Calculated properties

We ran hybrid DFT (HSE06) on UBi2O6 (space group P-3m1) and found that its ΔEf is -2.02 eV/atom.
When a neutral Nb-on-Hf antisite defect (site 1 of 2) in hafnium niobium chromium carbide Hf₂NbCr₂C₅ (space group R3m) (40 atoms/cell) is calculated with DFT-PBEsol (remark: doubtful), the average displacement of first-nearest-neighbor atoms away from the defect site is -0.032 Å and the maximum host-atom displacement is 0.237 Å.
We ran DFT-PBEsol on a (110) slab of intermetallic Sc₅Pd₄Al (space group P4/mmm) (9.3 Å thick film) and found that its N(E) within ~0.2 eV of EF is 0.640 states/eV per atom.
We ran PET-MAD-S 1.6+D3(BJ) (machine-learned potential) on a (001) slab of scheelite-type lithium scandium tetrafluoride (5.0 Å thick film) and found that its surface energy per unit area is 0.66 J m⁻².
When a (100) slab of yttrium cobalt ruthenium germanide YCoRuGe₂ (space group I4̄m2) (4.0 Å thick film) is calculated with hybrid DFT (HSE06) (remark: doubtful), the work function Φ is 4.26 eV.
When Sr2PoS (space group P4/mmm) is calculated with RPA@r2SCAN, the energy relative to the composition-weighted average of SrPo and SrS in their Fm3̄m forms is 147.2 meV/atom.
When the sodium calcium cobalt hydride NaCaCoH₆ (space group F4̄3m) is calculated with DFT (r2SCAN), the calculated bandgap is 2.49 eV.
We ran HISS on the (010) surface of Mg2GeO4 (space group Pbam) (13.5 Å film) (remark: doubtful: it includes the strain energy of another functional's geometry) and found that its surface energy per unit area is 1.42 J m⁻².
When a (001) slab of copper tungstate (CuWO₄) (space group P2₁/c) (7.9 Å thick film) is calculated with hybrid DFT (HSE06) (remark: not the ground state), the electron affinity χ is 4.95 eV.
We ran DFT (LDA) on intermetallic SrPtGa₃ (space group C2/c) and found that its N(E) within ~0.4 eV of EF is 0.352 states/eV per atom.
We ran hybrid DFT (HSE06) on Mg2La3In (space group P4/mmm) and found that its calculated bandgap is 0.00 eV.
When Au5In (space group R32) is calculated with DFT-PBEsol (remark: doubtful), the N(E) within ~0.4 eV of EF is 0.339 states/eV per atom.
We ran DFT-PBEsol on ScMgNO (space group P4/mmm) and found that its bulk modulus B is 184 GPa.
We ran rev-vdW-DF2 on intermetallic Ca₃Mg₄La (space group P4/mmm) and found that its N(E) within ~0.4 eV of EF is 0.963 states/eV per atom.
When a neutral Ru monovacancy in niobium ruthenium germanide NbRuGe (space group P6̄m2) (relative to the pure elements, supercell of 36 atoms) is calculated with optB88-vdW (remark: doubtful: it includes the strain energy of another functional's geometry), the E_form is 1.83 eV.
When Ga4NP2As (space group P-4m2) is calculated with MVS, the calculated widest gap in the density of states around EF is 1.157 eV and the calculated E_gap (HOMO-LUMO) is 1.157 eV.
When As substituting for C (site 1 of 3) in Si4C3Ge (space group Pmn21) (1 in 12) is calculated with DFT (LDA) (remark: doubtful: it includes the strain energy of another functional's geometry), the substitutional energy is 2.53 eV.
When a (010) slab of vanadium titanium molybdenum oxide V₂TiMoO₈ (space group Immm) (9.8 Å thick film) is calculated with DFT-PBEsol, the net magnetic moment μ is 0.27 Bohr magnetons per atom.
When a sheet of Pt4S2Se3Te3 (space group Cm) (1 layer) is calculated with HSE06+D3(BJ), the calculated bandgap is 0.59 eV.
When the yttrium gallium selenide YGaSe₂ (space group R3m) is calculated with hybrid DFT (HSE06), the volume per atom is 26.6 Å³/atom.
When ordered CdSe₀.₂₅S₀.₅Te₀.₂₅ (space group Cm) is calculated with PET-OMAD-S+D3(BJ) (machine-learned potential), the bulk modulus B is 56 GPa.
We ran DFT-PBEsol on a Pb-on-Ga substitution in GaZn₂NO₂ (space group Cmc2₁) (substitution level 1/6) (remark: doubtful) and found that its cell spin magnetic moment is 0.481 Bohr magnetons and its maximum local spin moment is 0.087 Bohr magnetons.
When Hf3Zr3GaBi2 (space group P-62m) is calculated with r2SCAN+rVV10+SOC, the N(E) within ~0.2 eV of EF is 0.351 states/eV per atom.
We ran r2SCAN+SOC on the (001) surface of HfPtPd2 (space group Cmcm) (4.6 Å film) (remark: doubtful: it includes the strain energy of another functional's geometry) and found that its surface energy per unit area is 1.76 J m⁻².
When a neutral Ge monovacancy (site 2 of 9) in Ge₉Si₂C (space group P3m1) (relative to the pure elements, supercell of 48 atoms) is calculated with DFT (LDA) (remark: doubtful: it includes the strain energy of another functional's geometry), the E_form is 3.09 eV.
When Zn₂CdS₂Te (space group P3m1) is calculated with HISS, the calculated bandgap is 1.51 eV.
We ran DFT (LDA) on a (100) slab of ordered Cd₀.₆Zn₀.₄S₀.₆Te₀.₄ (space group I4̄m2) (6.3 Å thick film) and found that its electron affinity χ is 4.36 eV.
When a neutral Ba vacancy in BaYCu2Ge2 (space group P-3m1) (24-atom cell) is calculated with DFT-PBEsol, the N(E) within ~0.4 eV of EF is 0.440 states/eV per atom.
When the magnesium gallium tin arsenide MgGa₂SnAs₄ (space group I4̄2m) is calculated with SevenNet-l3i5+D3(BJ) (machine-learned potential), the Voigt–Reuss–Hill shear modulus is 18.56 GPa, the Young's modulus (Voigt–Reuss–Hill average) is 50.13 GPa, the elastic stiffness coefficient c11 is 72.27 GPa, the elastic stiffness coefficient c12 is 46.00 GPa, the elastic stiffness coefficient c13 is 47.51 GPa and the elastic stiffness coefficient c33 is 77.58 GPa.
When a slab cut parallel to the (110) plane of intermetallic LaSc₂Al₃ (~12 Å thick, indexed on the ordered crystal's axes, outermost Al replaced by In) is calculated with hybrid DFT (HSE06), the work function Φ is 3.63 eV.
We ran r2SCAN+D3(BJ) on a (112̄0) slab of potassium scandium oxide KScO₂ (space group P6₃/mmc) (4.8 Å thick film) and found that its surface energy per unit area is 1.47 J m⁻².
When CuNaKRbF₆ (space group F4̄3m) is calculated with r2SCAN+SOC, the net magnetic moment μ is 0.20 Bohr magnetons per atom.